Simulation summary

Crystal	System	Method	Remark	Result
gaseous CH3CCl3	name: 1,1,1-trichloroethane	B2GP-PLYP-D3(BJ)//ωB97X-D3(BJ)	-	vertical IP 11.02 eV
pristine (111) face of Cu$_{2}$O	ordered monolayer of the thiol C2H6S (R-SH → RS* + H*, R = ethyl, H* on a surface anion)	optB88-vdW on rev-vdW-DF2 geometries	this kind of calculation missed its lab check; a non-stoichiometric surface may be more stable; at one density or more, the molecules pull a cation off the surface, and may etch it; at one density or more, includes a rearrangement of the surface	surface density that minimises the energy per molecule, of the two values 3.23 and 4.84 3.23 molecules/nm²
Si(100)-(2×1), with one H on each dimer atom	MoO2Cl2 adsorbed on a full inhibitor layer of butylphosphonic acid (bound by BuPO3H2 + H* → PC4H10O3* + H2; 5.1 per nm²), less one molecule per cell,, 1.18 nm² cell	rev-vdW-DF2//r2SCAN+rVV10	not checked against measurements; includes a rearrangement of the surface	molecular ΔE$_{ads}$ (negative for binding) -0.70 eV
amorphous SiO$_{2}$ surface bearing 4.1 OH groups per nm²	reaction O-H* + Ti(NMe2)4 → O-Ti(NMe2)3* + HNMe2 (Ti(NMe2)4 = tetrakis(dimethylamido)titanium) at a full inhibitor layer of acetic acid (bound by AcOH + OH* → C2H3O2* + H2O; 3.4 per nm²), less one molecule per cell,, lateral cell area: 1.45 nm²	optB88-vdW//r2SCAN+rVV10	not checked against measurements; one patch of a glass that a learned potential made; the separated products may be too high; the slab has a lower form	overall reaction energy, separated reactants to separated products -1.18 eV
wurtzite-type AlN with calcium substituted on 25% and titanium on 25% of the cation sites	zero external stress, random alloy modelled by one Al$_{24}$Ca$_{12}$Ti$_{12}$N$_{48}$ SQS	DFT-PBEsol	the same calculation in r2SCAN+rVV10 missed its lab check	thickness coupling coefficient kt² 14.2 %
free-standing ($\bar{1}$01) slab of monoclinic (P21/c) Hf$_{0.5}$Zr$_{0.5}$O$_{2}$ with 3 cation layers	interleaved Hf and Zr atomic planes, adsorbate-free	PBEsol on r2SCAN+rVV10 geometries	not checked against measurements; the film left that phase as it relaxed, and what it became depends on the search	slab energy in excess of the bulk crystal divided by the total area of both surfaces 1.247 J m⁻²; ΔE$_{tot}$ w.r.t. the bulk P21/c phase 908.7 meV per cation; size of the vacuum-level shift from one face to the other 0.01 eV
the reaction SiH3OC(CH3)(CHC(CH3)(O))* → acac* + SiH3* on Si-terminated CoSi2(111)	acac: acetylacetonate	r2SCAN+rVV10//rev-vdW-DF2	the same calculation in rev-vdW-DF2 missed its lab check; a lower, chelated state may have been missed	energy barrier for the surface reaction from the adsorbed initial state 0.86 eV
reactant complex of the gas-phase ligand exchange ScCp3 + AlH3 → ScHCp2 + AlH2Cp	singlet spin state	PW6B95-D3(BJ)//ωB97X-D3(BJ)	not checked against measurements	enthalpy minus the summed enthalpies of the isolated reactants, all at 298 K -57.0 kJ mol⁻¹